Computed values

| Formula | Space group | Theory | Enthalpy of formation [eV/atom] |
|---|---|---|---|
| InSnP | F-43m, cubic | HSE06 hybrid DFT | 0.48 |
| InAl2SeS2 | C2/m, monoclinic | HSE06+D3(BJ) | -0.83 |